{"formula": "Cs2AgGaF6", "sg": "Fm-3m, no. 225", "xc": "the Bethe-Salpeter equation for an X-ray absorption spectrum (on r2SCAN's bands)", "X-ray absorption cross section at the first maximum of the fluorine K edge from the Bethe–Salpeter equation [Mb]": 0.88}
{"formula": "RaMgF4", "sg": "Cmcm", "xc": "the Bethe-Salpeter equation for an X-ray absorption spectrum (on r2SCAN's bands)", "remark": "at one of F's 3 sites", "X-ray absorption cross section at the first maximum of the fluorine K edge from the Bethe–Salpeter equation [Mb]": 1.82}
{"formula": "Cs3YF6", "sg": "I4/mmm", "xc": "the Bethe-Salpeter equation for an X-ray absorption spectrum (on r2SCAN's bands)", "X-ray absorption cross section at the first maximum of the fluorine K edge from the Bethe–Salpeter equation [Mb]": 2.03}
{"formula": "LiTl4F5", "sg": "I4/m, no. 87", "xc": "the Bethe-Salpeter equation for an X-ray absorption spectrum (on r2SCAN's bands)", "remark": "at one of F's 2 sites", "X-ray absorption cross section at the first maximum of the fluorine K edge from the Bethe–Salpeter equation [Mb]": 1.52}
{"formula": "barium hexafluorostannate (BaSnF6)", "sg": "R-3, no. 148", "xc": "the Bethe-Salpeter equation for an X-ray absorption spectrum (on r2SCAN's bands)", "X-ray absorption cross section at the first maximum of the fluorine K edge from the Bethe–Salpeter equation [Mb]": 1.37}
{"formula": "tin(IV) fluoride (SnF4)", "sg": "I4/mmm, no. 139", "case": "element: F, site: F2", "xc": "the Bethe-Salpeter equation for an X-ray absorption spectrum (on r2SCAN's bands)", "remark": "at one of F's 2 sites", "X-ray absorption cross section at the first maximum of the fluorine K edge from the Bethe–Salpeter equation [Mb]": 1.82}
{"formula": "BaAgSeF", "sg": "P4/nmm, no. 129", "xc": "the Bethe-Salpeter equation for an X-ray absorption spectrum (on r2SCAN's bands)", "X-ray absorption cross section at the first maximum of the fluorine K edge from the Bethe–Salpeter equation [Mb]": 0.85}
{"formula": "SrBiS2F", "sg": "P4/nmm", "xc": "the Bethe-Salpeter equation for an X-ray absorption spectrum (on r2SCAN's bands)", "X-ray absorption cross section at the first maximum of the fluorine K edge from the Bethe–Salpeter equation [Mb]": 0.49}
{"formula": "rhombohedral dysprosium oxyfluoride", "xc": "the Bethe-Salpeter equation for an X-ray absorption spectrum (on r2SCAN's bands)", "X-ray absorption cross section at the first maximum of the fluorine K edge from the Bethe–Salpeter equation [Mb]": 1.12}
{"formula": "Ni2In-type calcium fluoride", "sg": "P6_3/mmc, no. 194", "xc": "the Bethe-Salpeter equation for an X-ray absorption spectrum (on r2SCAN's bands)", "remark": "at one of F's 2 sites", "X-ray absorption cross section at the first maximum of the fluorine K edge from the Bethe–Salpeter equation [Mb]": 1.79}